{"formula": "uncovered (111) face of rhodium", "case": "surface Rh atom (bonded to 9 Rh, and to Cl of the adsorbate; 0.1 Å above the adsorbate-free surface's top heavy atom) beside intact adsorbed SiMe3Cl, surface coverage 1.01 nm⁻²", "xc": "PBEsol ΔSCF on r2SCAN+rVV10 geometries", "remark": "its lab check passed, but had no case like this; at best metastable, as a reacted form is lower", "rhodium 3d5/2 electron binding energy below the Fermi level after calibration against a single experimental peak [eV]": 306.92, "XPS chemical shift of Rh 3d5/2 from the substrate component [eV]": -0.30}